Simulation summary

At the r2SCAN level, ordered TaGa1.5Al0.5 in C2/m shows a mean Bader basin volume V_Bader of Ta of 18.5 Å³, a mean Bader basin volume V_Bader of Ga of 17.9 Å³ and a mean Bader basin volume V_Bader of Al of 11.7 Å³.

According to r2SCAN+rVV10, KBeScTe3 in Cmcm has a n(K 3p) per atom summed over filled states of 6.0, a K 3p-band center vs. VBM (occupied states) of -14.31 eV, a n(Sc 3d) per atom summed over filled states of 1.7, a Sc 3d-band center vs. VBM (occupied states) of -2.40 eV, a n(Te 5s) per atom summed over filled states of 1.7 and a Te 5s-band center vs. VBM (occupied states) of -10.86 eV.

At the r2SCAN+U level, Zn2Fe3VO8 in C2/m shows a n(Zn 3d) per atom summed over filled states of 9.9, a Zn 3d-band center vs. VBM (occupied states) of -5.84 eV, a n(Fe 3d) per atom summed over filled states of 5.7, a Fe 3d-band center vs. VBM (occupied states) of -6.94 eV, a n(V 3d) per atom summed over filled states of 3.1 and a V 3d-band center vs. VBM (occupied states) of -2.41 eV.

At the r2SCAN level, MgPdGa6 in C2/m shows a maximum ρλ over the transport axes of 13.5 ×10⁻¹⁶ Ω m².

According to HSE06, Sr2CuPoO6 in I4/m has a calculated smallest valence-to-conduction band separation at the same k-point of 1.24 eV and a calculated band-gap energy (incl. SOC) of 1.15 eV.

At the r2SCAN level, Ba2Cu6As5 in I4/mmm shows a principal component of the electric field gradient at the barium site of -1.00 ×10²¹ V/m², an asymmetry parameter η of the Ba EFG tensor of 0.00, an unsigned quadrupole coupling constant (QCC) of Ba of 5.73 MHz and a max. NQR freq. (Ba) of 2.87 MHz.

At the r2SCAN level, CrRh5Zn4 in P4/mmm shows a n(Cr 3d) per atom summed over filled states of 4.8, a normalized first moment of the occupied Cr 3d projected density of states about EF of -2.29 eV, a n(Rh 4d) per atom summed over filled states of 8.6, a normalized first moment of the occupied Rh 4d projected density of states about EF of -2.26 eV, a n(Zn 3d) per atom summed over filled states of 10 and a normalized first moment of the occupied Zn 3d projected density of states about EF of -6.80 eV.

According to r2SCAN, ordered Hf0.5Zr0.5Si in Pmc21 has a maximum ρλ over the transport axes of 35.5 ×10⁻¹⁶ Ω m².

According to r2SCAN, Ca3Ag5Ga6 in Immm has a Ca-3d N(EF) per eV per Ca atom of 0.39, an Ag-4d N(EF) per eV per Ag atom of 0.055, a Ga-4s N(EF) per eV per Ga atom of 0.053 and a Ga-4p N(EF) per eV per Ga atom of 0.37.

According to r2SCAN+rVV10, Hg2SBrCl in C2/m has an unsigned quadrupole coupling constant (QCC) of Br of 316 MHz, a max. NQR freq. (Br) of 158 MHz, a principal component of the electric field gradient at the chlorine site of 12.1 ×10²¹ V/m², an asymmetry parameter η of the Cl EFG tensor of 0.27, an unsigned quadrupole coupling constant (QCC) of Cl of 23.8 MHz and a max. NQR freq. (Cl) of 12.1 MHz.

According to r2SCAN+rVV10, Ni5CoTe12 in C2/m has a mean Bader basin volume V_Bader of Ni of 12.3 Å³, a mean Bader basin volume V_Bader of Co of 12.1 Å³ and a mean Bader basin volume V_Bader of Te of 28.8 Å³.

At the r2SCAN level, BaSr2Mg2In2 in R-3m shows a shortest Mg–In distance of 3.03 angstrom, a shortest Sr–In distance of 3.40 angstrom and a shortest Ba–Mg distance of 3.84 angstrom.

At the r2SCAN level, MnP-type PdGe in Pnma shows a mean imaginary part of the interband dielectric function from 800 to 2500 nm of 30.

According to r2SCAN, BaGa2Ge2 in Cmcm has a ratio of absorption cross-section to particle volume for a small sphere suspended in water at wavelengths of 400 to 700 nm of 9.0 μm²/μm³ and a ratio of absorption cross-section to particle volume for a small sphere suspended in water at wavelengths of 700 to 1350 nm of 2.4 μm²/μm³.

At the r2SCAN+U level, Ca2FeTaO6 in P21/m shows a me* (DOS) of 6.6 m_e, a NC (300 K) of 4.2e+20 cm^-3, a spacing of the two lowest conduction bands in the spin channel of the CBM of 0.00 eV, a hole effective mass mp* of 1.9 m_e, a mh* (DOS) of 4.2 m_e and an effective density of states for holes at T = 300 K of 2.1e+20 cm^-3.

At the r2SCAN level, Ba2RhZn4 in I4/mmm shows a density of electronic states at εF of 0.63 per eV per atom.

According to r2SCAN, Sr5Pt2Au in I4/mcm has a number of interstitial electrons per formula unit of 0.06.

At the r2SCAN level, LaAg5 in P6/mmm shows an imaginary part of the dielectric constant due to interband transitions at 0.5 eV of 74, an imaginary part of the dielectric constant due to interband transitions at 0.75 eV of 59, an imaginary part of the dielectric constant due to interband transitions at 1 eV of 35, an imaginary part of the dielectric constant due to interband transitions at 1.25 eV of 19, an imaginary part of the dielectric constant due to interband transitions at 1.5 eV of 11 and an imaginary part of the dielectric constant due to interband transitions at 2 eV of 9.2.

At the r2SCAN level, Sc12Ni5Sn in Immm shows an E_form of -0.41 eV/atom.

According to r2SCAN+rVV10, C20H16N2O2 in P-1 has a linear pressure coefficient of Eg of -83.3 meV/GPa, a calculated derivative of the band gap with respect to ln V of 1.08 eV, a calculated direct-gap volume deformation potential aV of 0.90 eV and a hydrostatic bulk modulus of 13.0 GPa.

According to r2SCAN, MgS (magnesium sulphide) in R3m has an energy above hull (E_hull) of 29 meV/atom, an E_coh per atom of 3.98 eV/atom and a density of 2.06 g/cm3. As measured, MgS (Fm-3m) has a cohesive energy of 4.01 eV per atom (298 K) and a density of 2.68 g/cm³ (pycnometry).

According to r2SCAN+rVV10, Ba7Ga4As9 in Pmmn has a mean Bader basin volume V_Bader of Ba of 28.6 Å³, a mean Bader basin volume V_Bader of Ga of 16.4 Å³ and a mean Bader basin volume V_Bader of As of 35.7 Å³.

According to r2SCAN, CsHgAsO4 in P21/m has a r²SCAN energy gap without spin-orbit interaction of 2.18 eV.

According to r2SCAN, Ca2ThPuN4 in P2/m has a me* (DOS) of 15 m_e, a NC (300 K) of 1.4e+21 cm^-3, a spacing of the two lowest conduction bands in the spin channel of the CBM of 0.00 eV, a hole effective mass mp* of 1.1 m_e, a mh* (DOS) of 1.0 m_e and an effective density of states for holes at T = 300 K of 2.7e+19 cm^-3.

At the r2SCAN level, LaCu2GaGe in P4/nmm shows a Ge-4p N(EF) per eV per Ge atom of 0.38.

According to r2SCAN, Ta4Nb3Mn in P4/mmm has an imaginary part of the dielectric constant due to interband transitions at 3 eV of 18 and an imaginary part of the dielectric constant due to interband transitions at 5 eV of 17.

At the r2SCAN+rVV10 shifted to the HSE06 gap level, C8H14F2O5 in P-1 shows a photon energy at which the direct absorption coefficient reaches 1 μm⁻¹ of 7.69 eV, a calculated offset of the absorption onset above the band gap of 0.08 eV, a photon energy at which the direct absorption coefficient reaches 10 μm⁻¹ of 8.32 eV, a 589 nm absorption coefficient due to k-conserving transitions of 0.00 per μm and an ideal solar cell efficiency η (thickness L = 0.5 μm, direct absorption) of 0.0 %.

According to r2SCAN, Sc3Te2Se in C2/m (remark: metallic, and in good metals electrons carry most of the heat) has a bulk-to-shear modulus ratio of 1.90, a longitudinal sound velocity of 4.71 km/s, a transverse speed of sound of 2.62 km/s, a mean sound speed of 2.92 km/s, a Debye temp. of 302 K and a minimum lattice thermal conductivity of 0.67 W m-1 K-1.

At the r2SCAN level, ordered Ba0.5Ca0.5F2 in I41/amd shows a linear pressure coefficient of Eg of 53.7 meV/GPa, a calculated derivative of the band gap with respect to ln V of -3.87 eV, a calculated direct-gap volume deformation potential aV of -4.97 eV and a hydrostatic bulk modulus of 72.0 GPa.

At the r2SCAN level, Cu3Au4Zn2 in C2/m shows a n(Cu 3d) per atom summed over filled states of 9.8, a normalized first moment of the occupied Cu 3d projected density of states about EF of -2.73 eV, a n(Au 5d) per atom summed over filled states of 9.8, a normalized first moment of the occupied Au 5d projected density of states about EF of -5.12 eV, a n(Zn 3d) per atom summed over filled states of 10 and a normalized first moment of the occupied Zn 3d projected density of states about EF of -7.82 eV.

At the HSE06 level, C8H9NO3 in P21 shows a calculated smallest valence-to-conduction band separation at the same k-point of 3.40 eV and a calculated band-gap energy (incl. SOC) of 3.40 eV.

At the r2SCAN level, ScPd4In3 in I4/mmm shows an imaginary part of the dielectric constant due to interband transitions at 3 eV of 11 and an imaginary part of the dielectric constant due to interband transitions at 5 eV of 8.2.